Simulation summary

With RPBE, we obtain for ilmenite NbLiO3 (remark: doubtful: it includes the strain energy of another functional's geometry) a relative energy vs. the R-3c polymorph of -29.43 meV per atom.